When ordered Sc<sub>0.8</sub>Al<sub>0.2</sub>N in R-3m, no. 166 (+3.6% [11-20]/[1-100] shear strain) is calculated with DFT-LDA (remark: doubtful: the gap is so narrow that the bands may be crossed or inverted), the calculated band gap is 0.03 eV.